Computed values

- Ti3Ni2Si4 in C2/m: r²SCAN mean interband ε2 from 800 to 2500 nm 36
- Ag3Au8In in P2/m: r²SCAN mean interband ε2 from 800 to 2500 nm 23
- MnNi3 in Pmmn: r²SCAN mean interband ε2 from 800 to 2500 nm 35
- Y2InN in P63/mmc: r²SCAN mean interband ε2 from 800 to 2500 nm 17
- Pd2AgTl in P4/mmm: r²SCAN mean interband ε2 from 800 to 2500 nm 60
- Mg4AgAu5 in P4/mmm: r²SCAN mean interband ε2 from 800 to 2500 nm 33
- Zr4ZnIn in C2/m: r²SCAN mean interband ε2 from 800 to 2500 nm 41
- Y2MnZnC in P4/mmm: r²SCAN mean interband ε2 from 800 to 2500 nm 18
- Ni6RhPt in P4/mmm: r²SCAN mean interband ε2 from 800 to 2500 nm 37
- BiMnSe2 in R-3m: r2SCAN+rVV10 mean interband ε2 from 800 to 2500 nm 22
- Ca2NiCuP2 in P-6m2: r²SCAN mean interband ε2 from 800 to 2500 nm 12
- Hf5C4O in C2/m: r²SCAN mean interband ε2 from 800 to 2500 nm 8.2
- MnFeSi in P3m1: r²SCAN mean interband ε2 from 800 to 2500 nm 27
- NiP in Cmc21: r²SCAN mean interband ε2 from 800 to 2500 nm 43
- Zr2PN in P63/mmc: r²SCAN mean interband ε2 from 800 to 2500 nm 39
- MnIrAl2 in I4/mmm: r²SCAN mean interband ε2 from 800 to 2500 nm 23